Computed values

At the r²SCAN level, a neutral Mg-on-vanadium antisite in Mg₂VO₃ (C2/m) (48-atom cell, from the pure elements) (remark: doubtful: it includes the strain energy of another functional's geometry) shows a ΔEf of -0.51 eV. At the r²SCAN level, a neutral interstitial H atom in Ta₂AlC (R3m) (28-atom cell) shows a largest displacement magnitude among host-lattice atoms of 0.095 Å. At the PBEsol level, the (10-10) surface of Pt2NiAl4 (R-3m) (3.6 Å film) shows a DOS within ~0.2 eV of EF of 0.612 states/eV per atom. According to SOGGA, a neutral interstitial O atom in Rh₃Pt (I4/mmm) (32-atom cell, Pt-rich) (remark: doubtful: it includes the strain energy of another functional's geometry) has a ΔEf of 1.22 eV. At the PBEsol+DMFT level, CsCl-type NiMn shows a max. long-lived d moment (PM state) of 3.536 Bohr magnetons and a largest instantaneous d-electron local moment of 3.687 Bohr magnetons. According to rVV10, a neutral Se vacancy defect (site 1 of 3) in PdNb₂Se₆ (C2/m) (45-atom cell) has a DOS within ~0.4 eV of EF of 0.315 states/eV per atom. At the PET-OMat-S (machine-learned potential) level, ordered LaIn₀.₅Ga₀.₅ (110) (Fm-3m) (13.5 Å film) shows a γ_surf of 0.73 J m⁻². According to HISS, Nb at the Zr position in a sheet of Hf₂ZrS₄Se₂ (1 in 4) (remark: doubtful) has a calculated largest spacing between adjacent energy levels near the Fermi level of 1.664 eV.